First-principles data

trimanganese silicide (Mn₃Si) (space group Pm3̄n, #223), at a pressure of 4 GPa by LDA -> density of states within about 0.2 eV of the Fermi level 1.486 states/eV per atom, spin polarisation near the Fermi level 24.84 %, largest spin moment on one atom 0.386 μB [measured: Mn3Si (D0_3, Fm-3m) at ambient pressure: ordered moment 1.72 μB (for Mn, 4.2 K, C site)]